According to the learned potential PET-MAD, at its own relaxed structure and not DFT's, strontium tungsten silicide (SrW5Si3) [Cmcm] has a volume in a learned potential, at its own relaxed structure of 17.75 Å³ per atom, a formation energy in a learned potential, at its own relaxed structures of -0.031 eV per atom and an energy above rivals in a learned potential, at its own relaxed structures of 197 meV per atom.